When the reaction Al(CH3CH(CH2)CH3)2* → Al(CH3CH(CH2)CH3)* + CH3CH(CH2)CH3* on Al/Cu-terminated θ-CuAl2(101) is calculated with harmonic transition-state theory on rev-vdW-DF2 (remark: this method missed its lab check on barriers), the log10(k_1/s⁻¹), forward step, T = 200 °C is 7.2, the log10(k_1/s⁻¹), forward step, T = 300 °C is 8.1, the log10(k_1/s⁻¹), forward step, T = 400 °C is 8.8 and the log10 of the reverse reaction rate per site in s⁻¹ at unit coverages and 300 °C is 7.7.
We ran harmonic transition-state theory on r²SCAN+rVV10//rev-vdW-DF2 on HI(a) → H(a) + I(a) on the Ru(0001) surface predosed with chlorine to a coverage of 6.9 atoms/nm² (1.02 nm² cell) (remark: the same calculation in rev-vdW-DF2 missed its lab check on clean surfaces' barriers) and found that its log10(k_1/s⁻¹), forward step, T = 200 °C is 11.6, its log10(k_1/s⁻¹), forward step, T = 300 °C is 11.9, its log10(k_1/s⁻¹), forward step, T = 400 °C is 12.1 and its log10 of the reverse reaction rate per site in s⁻¹ at unit coverages and 300 °C is 0.5.
When the reaction CHCCHCH(O)CC* → CHCCHCHO* + C2* on Rh(100) is calculated with harmonic transition-state theory on RPBE//rev-vdW-DF2 (remark: the saddle has no imaginary mode on a rigid slab), the log10(k_1/s⁻¹), forward step, T = 200 °C is 5.7, the log10(k_1/s⁻¹), forward step, T = 300 °C is 7.2, the log10(k_1/s⁻¹), forward step, T = 400 °C is 8.2 and the log10 of the reverse reaction rate per site in s⁻¹ at unit coverages and 300 °C is 6.6.
When the reaction CH₃CHCH₂* → CH₃CHCH* + H* on Al-terminated D023-ZrAl₃(110) is calculated with harmonic transition-state theory on RPBE//rev-vdW-DF2, the log10(k_1/s⁻¹), forward step, T = 200 °C is 0.7, the log10(k_1/s⁻¹), forward step, T = 300 °C is 2.9, the log10(k_1/s⁻¹), forward step, T = 400 °C is 4.4, the log10 of the reverse reaction rate per site in s⁻¹ at unit coverages and 300 °C is 2.5 and the base-10 logarithm of the reactive sticking coefficient at 300 °C is -11.9.
We ran harmonic transition-state theory on RPBE//rev-vdW-DF2 on the surface reaction Hf(NH₃)I(ads) → Hf(NH₂)(HI)(ads) on HfN(100) with Hf/N termination (remark: probably too high; only an estimate, as no saddle converged; a reactant or product has no intact minimum) and found that its log10(k_1/s⁻¹), forward step, T = 200 °C is 2.1, its log10(k_1/s⁻¹), forward step, T = 300 °C is 3.9 and its log10(k_1/s⁻¹), forward step, T = 400 °C is 5.2.
We ran harmonic transition-state theory on rev-vdW-DF2 on bond scission in HCOOH* to give HCO* and OH* on Ir(111) with a pre-existing PF₃ adlayer of density 2.9 nm⁻² (1.03 nm² cell) (remark: this method missed its lab check on clean surfaces' barriers) and found that its log10(k_1/s⁻¹), forward step, T = 200 °C is 7.4, its log10(k_1/s⁻¹), forward step, T = 300 °C is 8.1, its log10(k_1/s⁻¹), forward step, T = 400 °C is 8.7 and its log10 of the reverse reaction rate per site in s⁻¹ at unit coverages and 300 °C is 9.9.
When the reaction AlH(CH3)2* → Al(CH3)2* + H* on Al/Co-terminated CoAl(110) precovered with 3.3 CH2CHCH2 per nm² (0.91 nm² cell) is calculated with harmonic transition-state theory on RPBE//rev-vdW-DF2, the log10(k_1/s⁻¹), forward step, T = 200 °C is 11.4, the log10(k_1/s⁻¹), forward step, T = 300 °C is 11.7, the log10(k_1/s⁻¹), forward step, T = 400 °C is 11.9, the log10 of the reverse reaction rate per site in s⁻¹ at unit coverages and 300 °C is 7.8 and the log10 of the reactive sticking probability at 300 °C, assuming no blocking by the layer is 0.0.
We ran harmonic transition-state theory on RPBE//rev-vdW-DF2 on the reaction AlH2Cl* → AlHCl* + H* on Al-terminated NiAl(100) and found that its log10(k_1/s⁻¹), forward step, T = 200 °C is 9.9, its log10(k_1/s⁻¹), forward step, T = 300 °C is 10.5, its log10(k_1/s⁻¹), forward step, T = 400 °C is 10.9, its log10 of the reverse reaction rate per site in s⁻¹ at unit coverages and 300 °C is 8.1 and its base-10 logarithm of the reactive sticking coefficient at 300 °C is 0.0.
We ran harmonic transition-state theory on RPBE//rev-vdW-DF2 on CN* → C* + N* on Ni/Si-terminated NiSi(111) and found that its log10(k_1/s⁻¹), forward step, T = 200 °C is -2.6, its log10(k_1/s⁻¹), forward step, T = 300 °C is 0.2 and its log10(k_1/s⁻¹), forward step, T = 400 °C is 2.1.
When the surface reaction CH₂CHCH₂(ads) → CH₂CHCH(ads) + H(ads) on Co/Si-terminated CoSi(100) with 13.7 Si adatoms per nm² (1.17 nm² cell) is calculated with harmonic transition-state theory on optB88-vdW//rev-vdW-DF2 (remark: the same calculation in rev-vdW-DF2 missed its lab check on clean surfaces' barriers; the surface itself rearranges; the layer rearranges into a higher form than its reference, and a lower one may exist), the log10(k_1/s⁻¹), forward step, T = 200 °C is -6.2, the log10(k_1/s⁻¹), forward step, T = 300 °C is -2.8, the log10(k_1/s⁻¹), forward step, T = 400 °C is -0.3 and the log10 of the reverse reaction rate per site in s⁻¹ at unit coverages and 300 °C is -4.4.
When the reaction Al(N(CH3)2)2(Me-amd)* → Al(N(CH3)2)2* + Me-amd* on Al/Ru-terminated RuAl(110) (Me-amd: N,N'-dimethylacetamidinate) is calculated with harmonic transition-state theory on optB88-vdW//rev-vdW-DF2 (remark: the same calculation in rev-vdW-DF2 missed its lab check on barriers), the log10(k_1/s⁻¹), forward step, T = 200 °C is 10.2, the log10(k_1/s⁻¹), forward step, T = 300 °C is 10.8, the log10(k_1/s⁻¹), forward step, T = 400 °C is 11.3, the log10 of the reverse reaction rate per site in s⁻¹ at unit coverages and 300 °C is 8.3 and the base-10 logarithm of the reactive sticking coefficient at 300 °C is 0.0.
We ran harmonic transition-state theory on rev-vdW-DF2 on the reaction MoO2(acac)2* → MoO2(CH3C(O)CC(CH3)O)(acac)* + H* on Mo(110) precovered with 1.1 acac per nm² (1.75 nm² cell, acac: acetylacetonate) (remark: this method missed its lab check on clean surfaces' barriers; the program warned about an electronic state; the barrier may be far too high, as the path may not begin at the reactant's lowest pose; the search may have missed a lower arrangement of the layer; may be too fast, as any rise to the separated fragments isn't counted) and found that its log10(k_1/s⁻¹), forward step, T = 200 °C is 5.0, its log10(k_1/s⁻¹), forward step, T = 300 °C is 6.4 and its log10(k_1/s⁻¹), forward step, T = 400 °C is 7.4.
We ran harmonic transition-state theory on RPBE//rev-vdW-DF2 on the decomposition of Si₃H₈* to SiH₃SiHSiH₃* + H* over silicon-terminated tetragonal MoSi₂(112) with preadsorbed bromine (6.5 atoms/nm²) (1.24 nm² cell) (remark: the surface itself rearranges; the layer has a lower arrangement that the search missed; the layer rearranges into a higher form than its reference, and a lower one may exist; the reactant is unbound in this method, so this means little) and found that its log10(k_1/s⁻¹), forward step, T = 200 °C is -11.9, its log10(k_1/s⁻¹), forward step, T = 300 °C is -7.8 and its log10(k_1/s⁻¹), forward step, T = 400 °C is -4.9.
When the reaction HfCp2Cl* → HfCpCl* + (Cp)* on Si-terminated HfSi(210) (axes b < c < a) is calculated with harmonic transition-state theory on optB88-vdW//rev-vdW-DF2 (remark: the same calculation in rev-vdW-DF2 missed its lab check on barriers), the log10(k_1/s⁻¹), forward step, T = 200 °C is 9.5, the log10(k_1/s⁻¹), forward step, T = 300 °C is 10.1, the log10(k_1/s⁻¹), forward step, T = 400 °C is 10.5 and the log10 of the reverse reaction rate per site in s⁻¹ at unit coverages and 300 °C is 6.1.
When Si₂H₆* → SiH₃SiH₂* + H* on the Ni-terminated (100) surface of δ-Ni₂Si (b < a < c setting) with 2.9 CH₂CHCH₂/nm² preadsorbed (1.05 nm² cell) is calculated with harmonic transition-state theory on RPBE//rev-vdW-DF2 (remark: the layer rearranges into a higher form than its reference, and a lower one may exist; it may split as it lands), the log10(k_1/s⁻¹), forward step, T = 200 °C is 13.0, the log10(k_1/s⁻¹), forward step, T = 300 °C is 13.1 and the log10(k_1/s⁻¹), forward step, T = 400 °C is 13.1.
We ran harmonic transition-state theory on optB88-vdW//rev-vdW-DF2 on the reaction Si3H8* → SiH3SiH2SiH2* + H* on Si-terminated PtSi(011) (axes b < a < c) precovered with 3.8 CH3 per nm² (1.58 nm² cell) (remark: the same calculation in rev-vdW-DF2 missed its lab check on clean surfaces' barriers) and found that its log10(k_1/s⁻¹), forward step, T = 200 °C is 6.7, its log10(k_1/s⁻¹), forward step, T = 300 °C is 7.5, its log10(k_1/s⁻¹), forward step, T = 400 °C is 8.1 and its log10 of the reverse reaction rate per site in s⁻¹ at unit coverages and 300 °C is -2.5.